First-principles data

Task: estimate the PBEsol result for K2AlGaS4 (C2).
Answer: mean distance from the K site to its 12 nearest neighbours 3.716 Å